Crystal & Case & Method & Remark & Result \\
\hline
180-degree domain wall lying in (010) in ferroelectric Pca21 ZrO$_2$ & wall model: tetragonal pattern reversed, polar layers in register (local Pbca symmetry), ε$_{biaxial}$ = -2% across the polar axis & r2SCAN+rVV10 & - & mean bond length d$_{av}$ of Zr away from the domain wall 2.143 Å; mean bond length of Zr at the wall 2.141 Å; mean bond length of Zr at the moving wall's transition state 2.178 Å \\
baddeleyite-type TiO2 with 3 Zr for Ti in 8 formula units & one quasi-random cell, stress-free, space group P1 & r2SCAN+rVV10 & not checked against measurements; the baddeleyite-type cell's phonons weren't tested & mean zirconium–ligand distance 2.114 Å; Zr effective coordination number 6.6; mean titanium–ligand distance 1.979 Å; Ti effective coordination number 5.8 \\